GeSeS [I2_12_12_1, #24] by r2SCAN+rVV10 → enthalpy of formation -0.35 eV per atom
CaFe6O10 [P-1, #2] by r2SCAN+U → enthalpy of formation -1.88 eV per atom
Ba2In2SnN4 [P-1] by r2SCAN → enthalpy of formation -0.42 eV per atom
corundum-type V2O3 [R-3c] by r2SCAN → enthalpy of formation -2.65 eV per atom; vs lab value: formation enthalpy = -1229 kJ/mol, or -2.548 eV/atom (corundum)